{"formula": "HfZr₄PtS₁₂", "sg": "C2/m", "xc": "r2SCAN+D3(BJ)", "mixing enthalpy with respect to P-31m Zr₂PtS₆ and P-31m HfZr₂S₆ [meV per atom]": 4.645}